formula, space group, case, functional, remark, result
cubic CaF2, -, substitutional silicon on the fluorine site, DD-RSH-CAM, -, "shortest Si–F bond length, q = +1 1.77 angstrom; Si off-site displacement, q = +1 1.86 angstrom; shortest Si–Ca bond length, q = -1 2.59 angstrom; Si off-site displacement, q = -1 0.67 angstrom; shortest Si–Ca bond length, q = -2 2.57 angstrom; Si off-site displacement, q = -2 1.05 angstrom"
reduced-density amorphous InGaZnO4 (ρ = 5.24 g cm⁻³), -, "O atom (bonded to 1 In, 1 Ga and 1 Zn; 3.34 Å from the defect) at interstitial H (charge -1; as a hydroxyl; nearest metals Zn at 2.5 Å, In at 2.7 Å, Zn at 2.7 Å, Ga at 3.0 Å and Zn at 3.2 Å)", HSE06 on r²SCAN geometries, "such values missed their lab check; a learned potential made the glass; metals trap two of the electrons, and in HSE06 such forms are almost never as stable as charge +1; includes a lasting rearrangement of the glass", ¹⁷O C_Q -5.93 MHz
diamond cubic Si, Fd-3m, "B on Si's site next to S on Si's site, charge 0, spin 1/2, about C3v symmetry, nucleus: Si with 4 Si at 2.35 to 2.36 Å, 3.41 Å from the atom with the most spin, mean of 3 alike", DFT-HSE06, probably depends on the cell's size, Voronoi spin population of the atom 0.021 electrons; PAW-sphere s spin population of the atom 0.004 electrons; atomic p spin population ρp (PAW sphere) 0.003 electrons; d-projected spin magnetization within the atom's PAW sphere 0.001 electrons
N + Pd system (two neutral atoms in free space), -, "lowest-energy electronic solution found, vs. two non-interacting atoms", scalar-relativistic ωB97M-V, not checked against measurements, pair potential V(r) at r = 0.45 Å 889.5 eV; pair potential V(r) at r = 0.5 Å 661.5 eV; pair potential V(r) at r = 0.6 Å 363.4 eV; pair potential V(r) at r = 0.7 Å 198.6 eV; pair potential V(r) at r = 0.8 Å 110.7 eV; pair potential V(r) at r = 0.9 Å 63.10 eV
monoclinic HfO2, P21/c, "interstitial O next to interstitial O, charge -1, spin 1/2, about C1 symmetry, nucleus: Hf with 8 O at 2.06 to 2.31 Å, 2.09 Å from the atom with the most spin", PBEsol on HSE06 geometries, this charge is never the stable one; the isotropic part lacks core polarization, Hf-177 isotropic HFCC -21.5 MHz; axial hyperfine constant b of hafnium-177 with A∥ = a + 2b -0.50 MHz
amorphous indium gallium zinc oxide with an atomic ratio of In:Ga:Zn = 1:2:1, -, metal atom (of those within 4 Å) whose 1s level changes most at an O vacancy (charge +2), HSE06 on r²SCAN geometries, such values missed their lab check; a learned potential made the glass; some sites include a lasting rearrangement of the glass, "zinc-67 quadrupolar coupling magnitude C_Q averaged across 5 sites where the atom is zinc 40.5 MHz; ⁶⁷Zn C_Q magnitude (min of 5 Zn sites) 27.8 MHz; unsigned ⁶⁷Zn QCC (C_Q), max. over 5 Zn sites 56.6 MHz; 1σ scatter of absolute ⁶⁷Zn C_Q values over 5 sites occupied by Zn 11.6 MHz; magnitude of the ⁷¹Ga quadrupole coupling constant C_Q, averaged over 7 sites where the metal is Ga 29.7 MHz; lower end of the range of unsigned ⁷¹Ga quadrupole couplings C_Q at 7 such gallium sites 10.1 MHz"
the gas-phase reaction RhCl(cod) → Rh(cod) + Cl, -, "cod: 1,5-cyclooctadiene", a collision-limit estimate on PBE0-D3(BJ), not checked against measurements, "maximum possible log10 k∞ at 200 °C, k∞ in s⁻¹ -26.9; maximum possible log10 k∞ at 300 °C, k∞ in s⁻¹ -19.2; maximum possible log10 k∞ at 400 °C, k∞ in s⁻¹ -13.8"
"indium gallium oxide (amorphous, 3 In per 1 Ga)", -, "O atom (neighbours In at 2.08 Å (which has 4 O), In at 2.09 Å (5 O), In at 2.63 Å (6 O); 3.28 Å from the defect) at an O vacancy (charge 0; the missing O was bonded to 3 In and 1 Ga; nearest metals In at 1.9 Å, In at 2.2 Å, In at 2.5 Å, Ga at 3.1 Å and Ga at 3.5 Å)", DFT-r2SCAN, not checked against measurements; a learned potential made the glass; it may ionize in a larger cell; includes a lasting rearrangement of the glass; with the core hole its sign may differ, "initial-state O 1s core-level binding energy shift relative to the O average in the defect-free film -0.83 eV; O 1s binding energy shift without final-state effects, relative to the same atom in the absence of the defect -0.92 eV"